First-principles data

| compound | space group | case | theory | remark | result |
|---|---|---|---|---|---|
| Ag2B | P63/mmc | - | DFT-HSE06 | - | lowest q = 0 optical phonon frequency ν_opt (minus sign if imaginary) 56.35 cm-1 |
| MgZn4Se2Te3 | R3m, No. 160 | lattice parameters set to MgCd4Se2Te3 values | DFT-HSE06 | - | computed minimum direct energy gap 1.019 eV |
| Ni2AuGa | P4/mmm, No. 123 | under biaxial strain of +2.4% in the (001) plane, other dimensions fixed | DFT-r2SCAN | - | lowest q = 0 optical phonon frequency ν_opt (minus sign if imaginary) 84.27 cm-1 |
| TiMoGeC3 | P3m1, No. 156 | -0.8% isotropic strain within the (0001) plane | LAK | - | density of states within about 0.4 eV of the Fermi energy 0.157 states/eV per atom |
| Cu2InGaS4 | I-4 | - | DFT-PBEsol | - | mean atomic volume 19 Å^3/atom |
| delafossite YCuO2 | R-3m, No. 166 | - | TASK | - | computed minimum direct energy gap 3.589 eV |
| VCuN | P4/nmm, No. 129 | pressure: 12 GPa | DFT-r2SCAN | without LO-TO splitting | highest-frequency Γ mode without LO–TO splitting 618 cm-1 |
| PdAuNiIn | Pmmm | - | DFT-r2SCAN | - | D_calc 12.73 g/cm³; mean distance to the closest neighbouring atom 2.757 Å; cell parameter a 3.782 Å; unit-cell edge length b 4.013 Å; unit cell dimension c 4.100 Å; average nearest-neighbor distance at the 12-coordinate Ni site 2.805 Å |
| Be3Zn2SeTe4 | R3m, No. 160 | - | DFT-r2SCAN | - | D_calc 5.210 g/cm³; mean distance to the closest neighbouring atom 2.424 Å; cell parameter a 4.069 Å; unit cell dimension c 49.82 Å; average nearest-neighbor distance at the 4-coordinate Be site 2.453 Å |
| RuCuAl2 | Cmmm, No. 65 | - | MACE-MPA-0 (machine-learned potential) | - | lowest q = 0 optical phonon frequency ν_opt (minus sign if imaginary) 126.1 cm-1 |
| 2H-GaS | - | +2.25% shear, axes [1-100] and [11-20] | r2SCAN+D3(BJ) | - | total energy per atom referenced to zero strain 1.547 meV atom⁻¹; stress in shear 1.027 GPa |
| Sc3In2YN6 | P-3m1 | - | DFT-PBEsol | - | bulk modulus 193 GPa |
| Zr4CoPd | P4/mmm, No. 123 | - | EAM (force field) | - | second-order elastic constant C44 66.86 GPa; νH 0.373; longitudinal acoustic velocity (polycrystalline average) 4.747 km/s; transverse acoustic velocity vT in polycrystalline form 2.134 km/s; Debye temperature from elastic wave velocities 265.7 K |
| Ti2IrN | R-3m | - | DFT-r2SCAN | - | lowest q = 0 optical phonon frequency ν_opt (minus sign if imaginary) 114.0 cm-1; basal-plane ρe-ph at room temperature 20.94 μΩ·cm; phonon-limited electrical resistivity ρc at room temperature 68.02 μΩ·cm; electron-phonon mass enhancement parameter λ 0.698; electron mean free path λ (300 K) 3.329 nm |
| In3Ga3NAs5 | Pmm2, No. 25 | - | r2SCAN+SOC | - | mean atomic volume 23 Å^3/atom |
| Ba2ZrTiO6 | Fm-3m | - | rigid-ion Morse (force field) | - | mean atomic volume 14 Å^3/atom |
| FeB-type TiSi | Pnma | +1.6% biaxial strain in the (100) plane | DFT-HSE06 | - | lowest q = 0 optical phonon frequency ν_opt (minus sign if imaginary) 173.7 cm-1 |
| La4Sc | R-3m | at 1 GPa | HSE03 | - | computed bandgap energy 0.0 eV |
| Ta3Mo2 | R-3m, No. 166 | - | DFT-r2SCAN | - | basal-plane ρe-ph at room temperature 12.34 μΩ·cm; phonon-limited electrical resistivity ρc at room temperature 13.02 μΩ·cm; electron-phonon mass enhancement parameter λ 0.408; electron mean free path λ (300 K) 8.961 nm |
| ScAlN2 | P2/m | - | DFT-r2SCAN | without LO-TO splitting | highest-frequency Γ mode without LO–TO splitting 776 cm-1 |
| Zr2PtPd | Cmmm, No. 65 | - | PET-MAD-S 1.6 (machine-learned potential) | - | formation energy per atom -0.8 eV atom⁻¹ |
| CaLaZr2O6 | R32, No. 155 | lattice parameters set to CaLaTi2O6 values | WC | - | density of states within about 0.2 eV of the Fermi energy 0.361 states/eV per atom |
| Al6PAs2Sb3 | P3m1, No. 156 | - | PET-OMat-S (machine-learned potential) | - | VRH shear modulus G 31.77 GPa; Hill-averaged Young's modulus 80.56 GPa; second-order elastic constant C11 102.5 GPa; second-order elastic constant C12 39.17 GPa; second-order elastic constant C13 29.39 GPa; second-order elastic constant C33 119.3 GPa |
| wurtzite InAs | P63mc | -0.8% uniaxial strain along [0001] | DFT-r2SCAN | - | total energy per atom referenced to zero strain 0.581 meV atom⁻¹; longitudinal stress in uniaxial tension (+) or compression (−) -0.817 GPa |
| Al3Y2GaN6 | P-6m2, No. 187 | - | MACE-MPA-0 (machine-learned potential) | - | formation energy per atom -1.0 eV atom⁻¹ |
| Hf2TiSb | P4/mmm | - | TPSS | - | formation energy per atom -0.3 eV atom⁻¹ |
| ScIn2GaN4 | C2/m | +3% biaxial strain in the (010) plane, other dimensions held | DFT-r2SCAN | doubtful: two programs disagree under PBEsol | total energy per atom referenced to zero strain 28.05 meV atom⁻¹ |
| PbF3 | Fm-3m, No. 225 | - | HISS | - | computed bandgap energy 4.0 eV |
| LaAgAs | P-6m2, No. 187 | - | vdW-DF-C09 | - | mean atomic volume 24 Å^3/atom |
| Ni3PdAg | C2/c, No. 15 | - | DFT-r2SCAN | - | density of states within about 0.2 eV of the Fermi energy 0.795 states/eV per atom; spin polarisation near the Fermi level -63.91 %; largest local spin magnetic moment μ_spin 0.840 μ_B |
| ordered RuGa0.5Al0.5 | Fm-3m, No. 225 | - | TPSS | - | density of states within about 0.2 eV of the Fermi energy 0.839 states/eV per atom; avg. Fermi velocity vF 4.982 10⁵ m/s |
| ScFClI | R3m, No. 160 | - | rVV10 | without LO-TO splitting | highest-frequency Γ mode without LO–TO splitting 336 cm-1 |